Calculated properties

We ran r²SCAN on HSE06 geometries on W on the Zr site in monoclinic ZrO2 (charge 0, spin 1, about C1 symmetry, nucleus: O with 2 Zr at 2.05 to 2.13 Å and 1 W at 2.06 Å, 2.06 Å from the atom with the most spin) (remark: in a test radical the isotropic part was over 25% off the all-electron value) and found that its isotropic ¹⁷O hyperfine coupling a is -2.15 MHz and its axial ¹⁷O hyperfine coupling b (A∥ = a + 2b) is -2.52 MHz.
When B on Mg's site next to Ti on Mg's site in MgO in Fm-3m (charge -1, spin 1, about Cs symmetry, nucleus: O with 5 Mg at 1.96 to 2.07 Å, 3.68 Å from the atom with the most spin, mean of 2 alike) is calculated with HSE06, the isotropic ¹⁷O hyperfine coupling a is -9.00 MHz, the axial ¹⁷O hyperfine coupling b (A∥ = a + 2b) is -1.73 MHz, the quadrupole coupling eQVzz/h of ¹⁷O is 1.41 MHz, the field-gradient asymmetry η is 0.38, the net spin on the atom (in its Voronoi cell) is 0.022 electrons and the net s spin on the atom (in its PAW sphere) is 0.002 electrons.
We ran r²SCAN on HSE06 geometries on Y on the Hf site complexed with F on the O site in hafnon (HfSiO4) (charge -1, spin 1/2, about Cs symmetry, nucleus: O with 1 Si at 1.64 Å and 2 Hf at 2.12 to 2.18 Å, 2.88 Å from the atom with the most spin) (remark: this charge is never the stable one; in a test radical the isotropic part was over 25% off the all-electron value) and found that its isotropic ¹⁷O hyperfine coupling a is -68.5 MHz and its axial ¹⁷O hyperfine coupling b (A∥ = a + 2b) is -7.73 MHz.
When Zn on the Al site complexed with Ga on the Al site in α-Al2O3 (charge +1, spin 1, about C1 symmetry, nucleus: O with 3 Al at 1.89 to 1.96 Å and 1 Zn at 2.07 Å, 2.63 Å from the atom with the most spin) is calculated with DD-PBE0 on HSE06 geometries (remark: HSE06, which gave the structure, may spread the hole too far), the isotropic ¹⁷O hyperfine coupling a is -18.8 MHz, the axial ¹⁷O hyperfine coupling b (A∥ = a + 2b) is -25.8 MHz, the quadrupole coupling eQVzz/h of ¹⁷O is -5.71 MHz and the net spin on the atom (in its Voronoi cell) is 0.318 electrons.
When a H interstitial defect complexed with Sr on the Hf site in o-HfO2 in Pca21 (charge 0, spin 1/2, about C1 symmetry, nucleus: O with 1 O at 2.06 Å, 2 Hf at 2.08 to 2.09 Å and 1 Sr at 2.32 Å, with the most spin) is calculated with DD-PBE0 on HSE06 geometries (remark: this charge is never the stable one; the electron may be partly the host's own), the isotropic ¹⁷O hyperfine coupling a is -53.7 MHz, the axial ¹⁷O hyperfine coupling b (A∥ = a + 2b) is -95.0 MHz, the quadrupole coupling eQVzz/h of ¹⁷O is -9.64 MHz and the net spin on the atom (in its Voronoi cell) is 0.584 electrons.
We ran DD-PBE0 on HSE06 geometries on Ge on La's site in hexagonal La2O3 in P-3m1 (charge -2, spin 1/2, about C1 symmetry, nucleus: O with 1 Ge at 1.98 Å and 5 La at 2.61 to 2.97 Å, 1.98 Å from the atom with the most spin) (remark: this charge is never the stable one) and found that its isotropic ¹⁷O hyperfine coupling a is -5.03 MHz, its axial ¹⁷O hyperfine coupling b (A∥ = a + 2b) is -7.17 MHz, its quadrupole coupling eQVzz/h of ¹⁷O is -3.26 MHz and its net spin on the atom (in its Voronoi cell) is 0.058 electrons.
When Mn on the Hf site in HfZrO4 in Pc (polar orthorhombic phase, Hf and Zr in alternate (001) planes, charge -1, spin 2, about C1 symmetry, nucleus: O with 2 Zr at 2.07 to 2.17 Å, 1 Hf at 2.15 Å and 1 Mn at 2.44 Å, 2.44 Å from the atom with the most spin) is calculated with DD-PBE0 on HSE06 geometries, the isotropic ¹⁷O hyperfine coupling a is -6.59 MHz, the axial ¹⁷O hyperfine coupling b (A∥ = a + 2b) is -1.74 MHz, the quadrupole coupling eQVzz/h of ¹⁷O is -1.61 MHz and the net spin on the atom (in its Voronoi cell) is 0.037 electrons.
We ran PBEsol on HSE06 geometries on Hf on Si's site next to Mg on Si's site in α-quartz SiO2 in P3221 (charge -1, spin 1/2, about C1 symmetry, nucleus: O with 1 Si at 1.58 Å and 1 Mg at 1.88 Å, 2.41 Å from the atom with the most spin) (remark: HSE06, which gave the structure, may spread the hole too far) and found that its isotropic ¹⁷O hyperfine coupling a is -32.9 MHz, its axial ¹⁷O hyperfine coupling b (A∥ = a + 2b) is -41.4 MHz, its quadrupole coupling eQVzz/h of ¹⁷O is 3.23 MHz and its net spin on the atom (in its Voronoi cell) is 0.265 electrons.
When Si on the Ga site complexed with Li on the Ga site in beta-Ga2O3 in C2/m (charge +1, spin 1, on the Ga site with 4 O at a mean 1.84 Å and the Ga site with 4 O at a mean 1.84 Å, about C1 symmetry, nucleus: O with 1 Li at 1.97 Å and 2 Ga at 2.00 to 2.03 Å, with the most spin) is calculated with HSE06, the isotropic ¹⁷O hyperfine coupling a is -24.6 MHz, the axial ¹⁷O hyperfine coupling b (A∥ = a + 2b) is -67.4 MHz, the quadrupole coupling eQVzz/h of ¹⁷O is -14.8 MHz, the field-gradient asymmetry η is 0.21, the net spin on the atom (in its Voronoi cell) is 0.929 electrons and the net s spin on the atom (in its PAW sphere) is 0.013 electrons.
When a H interstitial defect complexed with F on the O site in quartz-type GeO2 (charge +1, spin 1/2, about C1 symmetry, nucleus: O with 1 H at 0.99 Å and 2 Ge at 1.83 to 1.94 Å, 1.94 Å from the atom with the most spin) is calculated with HSE06 (remark: this charge is never the stable one), the isotropic ¹⁷O hyperfine coupling a is -163 MHz, the axial ¹⁷O hyperfine coupling b (A∥ = a + 2b) is -12.4 MHz, the quadrupole coupling eQVzz/h of ¹⁷O is 9.05 MHz, the field-gradient asymmetry η is 0.24, the net spin on the atom (in its Voronoi cell) is 0.087 electrons and the net s spin on the atom (in its PAW sphere) is 0.018 electrons.
We ran PBEsol on HSE06 geometries on Ni on the Y site in cubic Y2O3 in Ia-3 (charge -2, spin 1/2, on the Y site with 6 O at a mean 2.28 Å, about C1 symmetry, nucleus: O with 1 Ni at 2.01 Å and 3 Y at 2.22 to 2.31 Å, 2.01 Å from the atom with the most spin) and found that its isotropic ¹⁷O hyperfine coupling a is -10.5 MHz, its axial ¹⁷O hyperfine coupling b (A∥ = a + 2b) is -4.85 MHz, its quadrupole coupling eQVzz/h of ¹⁷O is -2.58 MHz and its net spin on the atom (in its Voronoi cell) is 0.025 electrons.
When Tc on the Ti site in tetragonal SrTiO3 (charge +2, spin 1/2, about C1 symmetry, nucleus: O with 1 Tc at 1.82 Å, 1 Ti at 2.21 Å and 2 Sr at 2.73 Å, 1.82 Å from the atom with the most spin) is calculated with PBEsol on HSE06 geometries (remark: some of the distortion may be the host's own), the isotropic ¹⁷O hyperfine coupling a is 1.10 MHz, the axial ¹⁷O hyperfine coupling b (A∥ = a + 2b) is -1.52 MHz, the quadrupole coupling eQVzz/h of ¹⁷O is -0.78 MHz and the net spin on the atom (in its Voronoi cell) is -0.018 electrons.